| Formula | Symmetry | Case | Method | Remark | Rigid ΔW_sep per Ge atom (doped minus pure crystal) [eV] | Rigid-block cohesive strength estimated at the separation of maximum traction in r2SCAN [GPa] | Relative change in maximum cleavage stress with respect to the pristine crystal, estimated at the separation where the r²SCAN traction peaks [%] |
|---|---|---|---|---|---|---|---|
| Ru | P6₃/mmc | cleavage fracture on a (0001) plane decorated with Ge_Ru substitutional defects, 3.95 Ge per nm² or 1 per 4 primitive cells of the plane, neutral cell, cut between atomic planes 2.13 Å apart | PBEsol on rescaled r2SCAN geometries | not checked against measurements; may be of another magnetic state | -1.59 | 36.1 | -14.3 |